Simulation summary

PBEsol on HSE06 geometries gives gallium at the silicon position paired with gallium at the silicon position (Ga_Si–Ga_Si) in α-quartz silicon(IV) oxide (charge -1, spin 1/2, about C1 symmetry, nucleus: Si with 4 O at 1.59 to 1.62 Å, 3.99 Å from the atom with the most spin) a site spin magnetisation (Voronoi-cell integration) of 0.000 electrons. rev-vdW-DF2//r2SCAN+rVV10 gives the etch step CCl4(g) → CCl3 (on 2 Ti) + Cl (on 1 Ti), where the CCl3 is held only through its Cl, with no bond from its C to the surface (CCl4 breaking its C-Cl bond) on bare tetragonal SrTiO3(001), TiO2-ended (1.21 nm² cell) (remark: not checked against measurements; a spin crossing wasn't calculated; the saddle may be that of another motion) a barrier height measured from the adsorbed state of 1.00 eV, a transition state energy with respect to the separated reactants of 0.45 eV, a reverse activation barrier, Ea,rev of 0.05 eV and an effective barrier, defined as the largest rise from any state to a later state of 1.00 eV. r2SCAN + one-dimensional multiphonon theory with HSE06 coupling gives P on N's site next to a vacancy of N in wurtzite GaN (P63mc) (net spin 0 μB at charge +3 and 1 μB at charge +2) (remark: one charge is never the lowest (negative U); one charge would lose its carrier to a band; the repulsion is overstated; such values missed their lab check badly, and real capture can be far faster) a direct non-radiative multiphonon capture cross-section for holes at room temperature, defect initially in charge state +2 of 3.2e-24 cm². transition-state theory with Eckart tunneling on CCSD(T)//ωB97X-D3(BJ) predicts that the vapor-phase conversion of ZrF4 and SiH2Cl2 into ZrHF3 and SiHCl2F by exchange of ligands (remark: not checked against measurements; its basis overbinds saddles with such heavy atoms, so the barrier is probably too low) has a log10(k∞/cm³ molecule⁻¹ s⁻¹) at 100 °C of -24.5, a log10(k∞/cm³ molecule⁻¹ s⁻¹) at 200 °C of -22.4, a log10(k∞/cm³ molecule⁻¹ s⁻¹) at 300 °C of -21.1 and a log10(k∞/cm³ molecule⁻¹ s⁻¹) at 400 °C of -20.1. DFT (r2SCAN) gives rutile GeO2:Zr (P42/mnm) with Zr_Ge on 6.25% of Ge sites, 2.2×10²¹ cm⁻³ (neutral dopants in a periodic supercell, undoped r2SCAN lattice parameters) (remark: not checked against measurements) a direction-averaged linear strain of the lattice at zero stress of 0.823 %, a c-axis strain εc for an unconstrained cell of 0.968 %, a strain normal to the c axis if the cell were allowed to relax of 0.750 %, a relative change in lattice parameter per unit dopant concentration of 3.68 Å³ and a computed strain-only band gap change ΔEg on doping of -0.349 eV. ωB97M-V/SMD//B3LYP-D4 gives the aqueous cleavage of the Si-N bond of Si(NHSiH3)F2-NHSiH3 (a cluster model of silicon nitride) by F⁻ with NH4⁺ (3 further explicit waters, etchant at 1 mol/L, its parts already together, associative path) (remark: this method missed its lab check; the change with temperature is unreliable; a lower path may exist; ωB97M-V's Si-N barriers are far below those from measured etch rates) a maximum Gibbs energy rise from the reactants or any minimum to a later transition state at 80 °C of 52.2 kJ/mol and a log10 of the Eyring rate constant per bond (s⁻¹) at 80 °C and 1 M preassociated etchant of 5.1. HSE06 on r2SCAN geometries predicts that an O atom (bonded to 2 In and 2 Zn; 2.55 Å from the defect) at an O vacancy (charge 0; the missing O was bonded to 4 In; nearest metals In at 1.4 Å, In at 2.0 Å, In at 2.4 Å, In at 2.8 Å and Zn at 3.7 Å) in amorphous oxide of In and Zn in the atomic ratio 2:1 (remark: such values missed their lab check; a learned potential made the glass) has a C_Q(¹⁷O) of 2.94 MHz. r2SCAN+rVV10 gives the reaction Ga* + F* + Zn(C2H5)2(g) → Ga(C2H5)* + ZnF(C2H5)(g) at a top Ga atom (originally bonded to 6 F) on six-coordinated surface site of GaF3(01-12) (surface unit cell of 2.01 nm²) (remark: not checked against measurements; a state may be metastable) an energy change on ligand uptake of -0.54 eV. detailed balance with unit sticking on RPBE//rev-vdW-DF2 gives NiCl2 adsorbed on the Ni (111) facet (remark: the same calculation in rev-vdW-DF2 missed its lab check on binding energies) a log10 of the desorption rate constant in s⁻¹ at 200 °C of -2.2, a log10 of the desorption rate constant in s⁻¹ at 300 °C of 1.1 and a log10 of the desorption rate constant in s⁻¹ at 400 °C of 3.3. PBEsol on HSE06 geometries gives aluminum at the lanthanum position paired with an oxygen monovacancy (Al_La–V_O) in hexagonal lanthanum(III) oxide (No. 164) (charge +1, spin 1/2, on the O site with 6 La at a mean 2.73 Å, about Cs symmetry, nucleus: Al with 4 O at 1.80 to 1.81 Å, part of the defect, 6.01 Å from the atom with the most spin) (remark: the isotropic part lacks core polarization) an a_iso(²⁷Al) of -0.64 MHz and a ²⁷Al dipolar hyperfine coupling b (A∥ = a_iso + 2b) of 0.35 MHz. DFT (r2SCAN) predicts that an O atom (bonded to 2 Ga and 2 Zn; to 2 Ga and 1 Zn without the defect; 2.85 Å from the defect) at interstitial H (charge -1; as H on metal; nearest metals Zn at 1.6 Å, Zn at 1.9 Å, Zn at 2.7 Å, Ga at 2.9 Å and Zn at 3.3 Å) in amorphous indium gallium zinc oxide with an atomic ratio of In:Ga:Zn = 1:3:6 (remark: such values missed their lab check; a learned potential made the glass; usually not the lowest form at this charge; includes a lasting rearrangement of the glass; the sign means little, as η is near 1) has a C_Q(¹⁷O) of 2.81 MHz and a ηQ of 0.99. DFT (r2SCAN) predicts that Ge at the fcc Rh Σ5 (210)[001] symmetric tilt GB (solute concentration at the boundary of 1 atom/0.81 nm²) (remark: only its sign was checked against measurements; the host has moments that may be an artifact) has a Rice-Wang change in work of separation per solute atom, solute left in its as-cleaved position (negative if embrittling) of -0.80 eV and a change in ideal work of separation per area, solute remaining where cleavage leaves it of -0.16 J m-2. harmonic transition-state theory on rev-vdW-DF2 gives the reaction Cu(P(CH3)3)(acac)* → Cu(P(CH3)3)* + acac* on Al-terminated θ-CuAl2(001) precovered with 16.4 H per nm² (1.83 nm² cell, acac: acetylacetonate) (remark: this method missed its lab check on clean surfaces' barriers; the surface itself rearranges; a bond is so stretched that an adsorbate may be little more than its pieces; the layer rearranges into a higher form than its reference, and a lower one may exist; an adsorbed state may be short-lived; it may split as it lands; may include a further rebuilding of the surface; may be too fast, as any rise to the separated fragments isn't counted; further bonds break past the saddle) a log10(k1/s⁻¹), forward step, T = 200 °C of 12.2, a log10(k1/s⁻¹), forward step, T = 300 °C of 12.4 and a log10(k1/s⁻¹), forward step, T = 400 °C of 12.5. DFT (r2SCAN) predicts that fluorine at the carbon position paired with a carbon monovacancy (F_C–V_C) in 4H-carborundum (No. 186) (hexagonal and quasi-cubic C sites, net spin 1 μB at charge +2 and 0 μB at charge +1, metastable configuration at charge +2) (remark: it has rearranged away from the named sites; such energies were too low in their lab check) has a photon energy of vertical emission on electron capture at charge +2, if radiative of 1.67 eV and a vertical valence-band-to-defect transition energy, initial charge +2 of 0.93 eV. r2SCAN with semicore states gives an O atom (bonded to 2 In and 1 Zn at 1.93 to 2.07 Å) in amorphous indium gallium zinc oxide with an atomic ratio of In:Ga:Zn = 2:1:3 (quenched sample no. 5, free of defects) (remark: such values missed their lab check; a learned potential made the glass) a C_Q(¹⁷O) of 5.30 MHz. DFT (r2SCAN) gives an O atom (bonded to 2 In and 1 Ga; 2.91 Å from the defect) at interstitial H (charge +1; as a hydroxyl; nearest metals Zn at 2.2 Å, In at 2.4 Å, In at 2.6 Å, Ga at 2.6 Å and In at 2.9 Å) in amorphous indium gallium zinc oxide with an atomic ratio of In:Ga:Zn = 3:1:1 (remark: such values missed their lab check; a learned potential made the glass) a C_Q(¹⁷O) of 3.84 MHz and a ηQ of 0.22. r2SCAN on r2SCAN+rVV10 geometries predicts that a C atom (in a molecule with no bond to the surface; bonded to 3 H and Si; one of 2 alike) of intact adsorbed SiMe2(NMe2)2 on amorphous Si3N4 with NH2 and NH surface densities of 4.3 and 4.3 nm⁻², respectively (adsorbate coverage of 0.86 per nm²) (remark: one small patch, and a learned potential made the glass; the surface is metastable, as it has a lower form) has a Bader charge on C in the ground state of -0.76 e, a Bader charge of C with the core hole (hole charge included) of -1.39 e and a core-hole-induced increase in the adsorbate's Bader electron count (overestimates CT) of 0.06. rev-vdW-DF2 predicts that substitutional carbon on the inner nitrogen sublattice of a free-standing MoSi2N4 monolayer (remark: a shallow level, mostly set by the cell's size; depends on the cell's size; such values missed their lab check) has a (-1/0) charge transition level above the VBM of 0.41 eV, a (-1/0) charge transition level below the CBM of 1.35 eV and a (0/-1) charge transition level relative to the vacuum level of -5.17 eV. DFT (r2SCAN) predicts that a Zn atom (bonded to 4 O; 2.95 Å from the defect) at an O vacancy (charge +2; the missing O was bonded to 2 Ga and 1 Zn; nearest metals Zn at 2.5 Å, Ga at 2.9 Å, Ga at 2.9 Å, Zn at 2.9 Å and Ga at 3.1 Å) in amorphous oxide of Ga and Zn in the atomic ratio 1:1 (remark: not checked against measurements; a learned potential made the glass; includes a lasting rearrangement of the glass; without the cell's charged background, about 0.2 eV higher per unit of positive charge; with the core hole its sign may differ) has a Zn 1s BE shift (initial state only) vs. mean Zn BE of the defect-free film of -0.17 eV and an initial-state contribution to the Zn 1s binding energy shift, referenced to the same atom with no defect present of 0.18 eV. PBEsol on rescaled r2SCAN geometries predicts that a freestanding nanowire (growth direction [0001], diameter 1.01 nm) of niobium disilicide (NbSi2) (No. 180) (36 atoms per unit cell, composition Nb12Si24) (remark: not checked against measurements; partly reconstructed from the ideal cut) has an energy per atom relative to the bulk crystal at 0 K of 0.857 eV per atom and a (E − E_bulk)/A at 0 K (A the nominal surface area) of 2.39 J m-2. DFT (r2SCAN) gives the recoil ejection of H from the surface of (100) germanium substrate, originally bare with buckled dimers in a p(2×2) pattern, that has taken up 0.8 × 10¹⁴ HCl/cm² (1.28 nm² slab at 0 K, H launched along the outward normal from 0.52 Å below the top atom, 1 bond to substrate Ge) a pre-recoil H–Ge bond distance between the kicked species and the surface of 1.55 Å and a QTAIM charge of the kicked H atom prior to the kick of -0.27 e. transition-state theory with Eckart tunneling on PW6B95-D3(BJ)//ωB97X-D3(BJ) gives the gas-phase abstraction Si(CH3)3(N(CH3)2) + CF3 → Si(CH3)3(N(CH2)(CH3)) + CHF3 a log10(k∞/cm³ molecule⁻¹ s⁻¹) at 100 °C of -14.9, a log10(k∞/cm³ molecule⁻¹ s⁻¹) at 200 °C of -14.8, a log10(k∞/cm³ molecule⁻¹ s⁻¹) at 300 °C of -14.8 and a log10(k∞/cm³ molecule⁻¹ s⁻¹) at 400 °C of -14.7. rev-vdW-DF2//r2SCAN+rVV10 predicts that HBr/Si(100) at a coverage of 6.8 HBr per nm², starting from the clean p(2×2) buckled-dimer surface (surface unit cell of 1.18 nm²) (remark: a rebuilt layer, which a real surface needn't reach; r2SCAN+rVV10 missed its lab check on level shifts) has a ΔV_vac relative to the unmodified surface, referenced to the bulk-like potential in the slab interior of 0.31 eV. optB88-vdW on rev-vdW-DF2 geometries gives an ordered monolayer of the phosphonic acid C11H23O3P (R-PO(OH)2 → RPO3H* + H*, R = undec-10-enyl, H* on a surface anion) on pristine anatase TiO2(101) (remark: not checked against measurements; a small difference, which magnifies errors; at one density or more, protons moved, so the layer isn't quite the equation's product) a differential reaction energy per molecule from 3.45 to 5.17 molecules/nm² (negative = favorable) of -2.6 eV.